[RPBE//rev-vdW-DF2] the reaction (CH3)2NNH2* → CH3N(CH2)NH2* + H* on Mo(110) precovered with 10.7 F per nm², 1.12 nm² cell (remark: the layer has a lower arrangement that the search missed; the barrier may be too high, as the path starts above the reactants' lowest state; the layer rearranges into a higher form than its reference, and a lower one may exist): ΔΔE_TS (covered − clean, each vs. gas phase) = 0.10 eV
[rev-vdW-DF2] cleavage of SiHCl₃* into SiCl₃* + H* on a tetragonal WSi₂(112) slab terminated by Si and pre-covered by 4.8 CH₃ per nm², simulation cell of 1.24 nm² in the surface plane (remark: this method missed its lab check on clean surfaces' barriers; the layer rearranges into a higher form than its reference, and a lower one may exist; it binds differently on the clean surface): ΔΔE_TS (covered − clean, each vs. gas phase) = 1.21 eV
[rev-vdW-DF2] the reaction CH3CH2OH* → CH2CH2OH* + H* on Ru(0001) precovered with 2.9 CH2CHCH2 per nm², 1.02 nm² cell (remark: this method missed its lab check on clean surfaces' barriers; it binds differently on the clean surface): ΔΔE_TS (covered − clean, each vs. gas phase) = 0.47 eV
[r²SCAN+rVV10//rev-vdW-DF2] Ir(CH₂CHCH₂)₃(ads) → Ir(CH₂CHCH₂)₂(CH₂CHCH)(ads) + H(ads) on Ir(111) at a CO precoverage of 5.6 nm⁻², simulation cell of 1.61 nm² in the surface plane (remark: the same calculation in rev-vdW-DF2 missed its lab check on clean surfaces' barriers; the barrier may be too high, as the path starts above the reactants' lowest state; the clean surface was searched harder than the layer; it binds differently on the clean surface): ΔΔE_TS (covered − clean, each vs. gas phase) = 0.67 eV
[optB88-vdW//rev-vdW-DF2] the reaction RhCl3* → RhCl2* + Cl* on Rh(111) precovered with 7.0 CH3 per nm², 1.01 nm² cell (remark: the same calculation in rev-vdW-DF2 missed its lab check on clean surfaces' barriers; the saddle has no imaginary mode on a rigid slab; the clean surface's value is doubtful): ΔΔE_TS (covered − clean, each vs. gas phase) = 1.37 eV
[rev-vdW-DF2] reaction Ni(iPr-dad)2* → Ni(CH3CH(CH3)NCHCHNC(CH3)CH3)(iPr-dad)* + H* on Ni/Si-terminated NiSi(111) precovered with 0.6 iPr-dad per nm², 1.54 nm² cell, iPr-dad: 1,4-diisopropyl-1,4-diazabutadiene (remark: this method missed its lab check on clean surfaces' barriers): ΔΔE_TS (covered − clean, each vs. gas phase) = 1.13 eV
[optB88-vdW//rev-vdW-DF2] the reaction AlH(CH3)2* → Al(CH3)2* + H* on Al/Ni-terminated NiAl(110) precovered with 2.4 (Cp) per nm², 1.64 nm² cell (remark: the same calculation in rev-vdW-DF2 missed its lab check on clean surfaces' barriers; the layer rearranges into a higher form than its reference, and a lower one may exist; the search may have missed a lower arrangement of the layer; the clean surface's cell may differ in width): ΔΔE_TS (covered − clean, each vs. gas phase) = 0.09 eV
[optB88-vdW//rev-vdW-DF2] splitting of surface-bound MoO₂Br₂ into adsorbed MoO₂Br and one bromine adatom on the silicon-terminated (110) face of Mo₃Si precovered with 17.7 molybdenum atoms per square nanometer, simulation cell of 1.35 nm² in the surface plane (remark: the same calculation in rev-vdW-DF2 missed its lab check on clean surfaces' barriers; the clean surface's value is doubtful): ΔΔE_TS (covered − clean, each vs. gas phase) = -4.58 eV
[r²SCAN+rVV10//rev-vdW-DF2] reaction AlI3* → AlI2* + I* on Al-terminated γ-TiAl(110) precovered with 8.8 Cl per nm², simulation cell of 1.37 nm² in the surface plane (remark: the same calculation in rev-vdW-DF2 missed its lab check on clean surfaces' barriers; the layer has a lower arrangement that the search missed; the surface itself rearranges; the layer rearranges into a higher form than its reference, and a lower one may exist; the search may have missed a lower arrangement of the layer; may include a further rebuilding of the surface; the layer is metastable; the slab's lower magnetic state isn't used; the clean surface's value is doubtful; it binds differently on the clean surface): ΔΔE_TS (covered − clean, each vs. gas phase) = 1.53 eV
[r²SCAN+rVV10//rev-vdW-DF2] reaction RuCp2* + H* → Ru(Cp)* + CpH* on Al-terminated RuAl(100) precovered with 16.1 H per nm², simulation cell of 1.61 nm² in the surface plane (remark: the same calculation in rev-vdW-DF2 missed its lab check on clean surfaces' barriers; the clean surface's value is doubtful; DFT didn't follow the whole path; it binds differently on the clean surface; the clean surface's cell may differ in width): ΔΔE_TS (covered − clean, each vs. gas phase) = -1.37 eV
[RPBE//rev-vdW-DF2] SiH₂Cl₂* dissociation to SiHCl₂* + H* on the (111) face of Si-terminated CoSi₂ carrying 1.3 ⁱPr-amd per nm², 1.49 nm² cell, iPr-amd: N,N'-diisopropylacetamidinate (remark: the clean surface's cell may differ in width; the clean surface's value is doubtful; it binds differently on the clean surface): ΔΔE_TS (covered − clean, each vs. gas phase) = 1.39 eV